Simulation summary

r2SCAN+D3(BJ) run on HfPtSe3Te (C2/m) finished: density of states within about 0.4 eV of the Fermi energy = 0.202 states/eV per atom
LDA run on hexagonal Ti2WMoTe8 (P-6m2) finished: density of states within about 0.4 eV of the Fermi energy = 0.415 states/eV per atom
r²SCAN run on tetragonal Fe4CoNi11 (P4/mmm) finished: density of states within about 0.4 eV of the Fermi energy = 0.575 states/eV per atom, spin polarization ratio near the Fermi energy = -50.81 %, maximum local spin moment = 3.216 μB
rMS-RPBEl run on monoclinic ZrTi3Pt4Si4 (Pm), neutral Pt-site vacancy (site 3 of 4), supercell of 24 atoms finished: density of states within about 0.4 eV of the Fermi energy = 0.452 states/eV per atom
rVV10 run on monoclinic Ta2W2Se7Te (Pm), neutral W-site vacancy (next to 4 Se and 2 Te), supercell of 24 atoms finished: density of states within about 0.4 eV of the Fermi energy = 0.430 states/eV per atom
GGA-PBEsol run on monoclinic Ta2SnSe4 (Cm) finished: density of states within about 0.4 eV of the Fermi energy = 0.324 states/eV per atom
HISS run on orthorhombic ZrAuGaSn (Pmmm), Zn-on-Ga substitution, 1 in every 8 substituted finished: density of states within about 0.4 eV of the Fermi energy = 0.328 states/eV per atom
r²SCAN run on tetragonal Ca2Pd4AlGe3 (P-4m2), neutral interstitial Pd, supercell of 30 atoms finished: density of states within about 0.4 eV of the Fermi energy = 0.447 states/eV per atom
BEEF-vdW run on rhombohedral Sr2PtPd3 (R-3m), Ga-on-Pt substitution, 1 in every 4 substituted finished: density of states within about 0.4 eV of the Fermi energy = 0.443 states/eV per atom
r²SCAN run on rock salt PuS, Se-on-S substitution, 1 in every 16 substituted finished: density of states within about 0.4 eV of the Fermi energy = 1.154 states/eV per atom, spin polarization ratio near the Fermi energy = 76.88 %, total spin magnetic moment of the cell = 90.35 μB, maximum local spin moment = 5.048 μB
HSE06 run on trigonal Zr3Ti3GeSi2 (P31m), vanadium-on-Ti substitution, 1 in every 9 substituted finished: density of states within about 0.4 eV of the Fermi energy = 0.420 states/eV per atom
GGA-PBEsol run on tetragonal NbMo3 (P4/mmm), neutral Mo-site vacancy (next to 8 Mo), supercell of 32 atoms finished: density of states within about 0.4 eV of the Fermi energy = 0.688 states/eV per atom
GGA-PBEsol run on TaNbNi8Al2 (P-4m2) finished: density of states within about 0.4 eV of the Fermi energy = 0.852 states/eV per atom, formation energy referenced to the F-43m phases of NbNi4Al and TaNi4Al = -0.291 meV per atom
HSE06 run on trigonal BaInTeO6 (P312) finished: density of states within about 0.4 eV of the Fermi energy = 0.592 states/eV per atom
HSE06 run on rhombohedral Y2InP (R-3m), neutral Y antisite on the In site, supercell of 28 atoms finished: density of states within about 0.4 eV of the Fermi energy = 0.441 states/eV per atom
r2SCAN+SOC run on trigonal TaTi2C2Si (P-3m1), neutral interstitial C, supercell of 48 atoms finished: density of states within about 0.4 eV of the Fermi energy = 0.266 states/eV per atom
HSE06 run on Ge5Si3C6 (Cm), As substituting for Si (site 3 of 3), 1 in 9 finished: density of states within about 0.4 eV of the Fermi energy = 0.126 states/eV per atom
HSE06 run on monoclinic Ag6Zn6Sn (C2/m), neutral Sn antisite on the Zn site (site 2 of 2), supercell of 26 atoms finished: density of states within about 0.4 eV of the Fermi energy = 0.207 states/eV per atom
HSE06 run on cubic Cr23C6 (Fm-3m), S-on-C substitution, 1 in every 6 substituted finished: density of states within about 0.4 eV of the Fermi energy = 0.521 states/eV per atom
HSEsol run on orthorhombic Ir3CoSi2 (Pmc21) finished: density of states within about 0.4 eV of the Fermi energy = 0.342 states/eV per atom, spin polarization ratio near the Fermi energy = 20.39 %, maximum local spin moment = 1.534 μB
r²SCAN run on tetragonal UAsS (P4/nmm), neutral S-site vacancy, supercell of 24 atoms finished: density of states within about 0.4 eV of the Fermi energy = 0.738 states/eV per atom, spin polarization ratio near the Fermi energy = 70.56 %, total spin magnetic moment of the cell = 22.89 μB, maximum local spin moment = 2.671 μB
TM run on trigonal YZr3Al8 (P3m1), Ti-on-Zr substitution (next to 12 Al, 3 Y and 1 Zr), 16.7% Ti doping finished: density of states within about 0.4 eV of the Fermi energy = 0.439 states/eV per atom
GGA-PBEsol run on cubic ScPd (Pm-3m), Ag-on-Pd substitution, 12.5% Ag doping (remark: doubtful) finished: density of states within about 0.4 eV of the Fermi energy = 0.723 states/eV per atom
vdW-DF-C09 run on orthorhombic YCu3Ga2 (Cmmm), Ag-on-Cu substitution (8-fold site), 1 in every 18 substituted finished: density of states within about 0.4 eV of the Fermi energy = 0.371 states/eV per atom